DFT results

- TS2 for aqueous Si–O hydrolysis of Si(OH)2F-OSi(OH)3 (SiO2 cluster model) by H2O, 2 further explicit waters, in pure water, associative path; at this point: H transfer: ωB97M-V/SMD//B3LYP-D4 Si-O WBO (bond to leaving group) 0.56, IAO atomic charge at the Si centre 1.94 e, intrinsic atomic orbital (IAO) charge of the departing oxygen -1.05 e
- the second transition state in the aqueous cleavage of the Si-O bond of Si(OSiH3)2Cl-OSiH3 (a cluster model of SiO2) by water (helped by H3PO4), 3 further explicit waters, etchant at 1 mol/L, associative path; at this point: 2 H transfers: ωB97M-V/SMD//B3LYP-D4 (remark: a structure keeps a stray imaginary mode) Si-O WBO (bond to leaving group) 0.46, IAO atomic charge at the Si centre 1.78 e, intrinsic atomic orbital (IAO) charge of the departing oxygen -0.91 e
- second intermediate along the reaction coordinate for Si–O cleavage by H2PO4⁻ in water (SiO2 modeled as a Si(OSiH3)(OH)2-OH cluster), 3 further explicit waters, etchant at 1 mol/L, associative path; at this point: adduct: ωB97M-V/SMD//B3LYP-D4 Si-O WBO (bond to leaving group) 0.35, IAO atomic charge at the Si centre 1.88 e, intrinsic atomic orbital (IAO) charge of the departing oxygen -0.73 e
- aqueous-phase first transition state for Si-O bond cleavage of Si(OSiH3)2(OH)-OH, a SiO2 cluster model, by HF2⁻ in the presence of NH4⁺, 3 further explicit waters, etchant at 1 mol/L, its parts already together, associative path; at this point: Si-F forms: ωB97M-V/SMD//B3LYP-D4 Si-O WBO (bond to leaving group) 0.70, IAO atomic charge at the Si centre 1.89 e, intrinsic atomic orbital (IAO) charge of the departing oxygen -0.87 e, WBI(Si–F, forming) 0.24
- the first transition state in the aqueous cleavage of the Si-O bond of SiF3-OGa(OH)2(H2O) (a cluster model of a silicate of Ga) by HF2⁻, 3 further explicit waters, etchant at 1 mol/L, associative path; at this point: Si-F forms and H transfer: ωB97M-V/SMD//B3LYP-D4 Si-O WBO (bond to leaving group) 0.87, IAO atomic charge at the Si centre 2.07 e, intrinsic atomic orbital (IAO) charge of the departing oxygen -1.01 e, WBI(Si–F, forming) 0.15
- the second transition state in the aqueous cleavage of the Si-O bond of Si(OH)3-OSi(OSiH3)3 (a cluster model of SiO2) by OH⁻, 3 further explicit waters, etchant at 1 mol/L, associative path; at this point: Si-O breaks: ωB97M-V/SMD//B3LYP-D4 Si-O WBO (bond to leaving group) 0.24, IAO atomic charge at the Si centre 1.89 e, intrinsic atomic orbital (IAO) charge of the departing oxygen -1.04 e
- initial intermediate in aqueous-phase Si–O bond breaking by HF2⁻ in the Si(OH)3–OSi(OSiH3)3 cluster model of SiO2, 3 further explicit waters, etchant at 1 mol/L, associative path; at this point: adduct: ωB97M-V/SMD//B3LYP-D4 Si-O WBO (bond to leaving group) 0.51, IAO atomic charge at the Si centre 1.90 e, intrinsic atomic orbital (IAO) charge of the departing oxygen -1.01 e, Wiberg bond order of the new Si–F bond 0.48
- third transition state in the aqueous cleavage of the Si-O bond of Si(OH)F2-OH by H2PO4⁻, 3 further explicit waters, etchant at 1 mol/L, associative path; at this point: Si-O breaks: ωB97M-V/SMD//B3LYP-D4 Si-O WBO (bond to leaving group) 0.22, IAO atomic charge at the Si centre 2.01 e, intrinsic atomic orbital (IAO) charge of the departing oxygen -0.74 e